DFT results

Q: What does PBEsol on HSE06 geometries give for Fe(i) in wurtzite GaN in P6_3mc (charge +3, spin 5/2, about C3v symmetry, nucleus: Ga with 4 N at 1.93 to 2.05 Å, 3.99 Å from the atom with the most spin, mean of 3 alike)?
A: The CQ(⁶⁹Ga) is 31.7 MHz and the Voronoi atomic spin population ρ is 0.021 electrons.

Q: What does r2SCAN on HSE06 geometries give for the V(Ga)-F(O) associate in beta-Ga2O3 in C2/m (charge -1, spin 1/2, on the Ga site with 4 O at a mean 1.84 Å and the O site with 3 Ga at a mean 1.91 Å, about Cs symmetry, nucleus: Ga with 4 O at 1.82 to 1.86 Å, 4.28 Å from the atom with the most spin)?
A: The CQ(⁶⁹Ga) is 15.4 MHz and the Voronoi atomic spin population ρ is 0.000 electrons.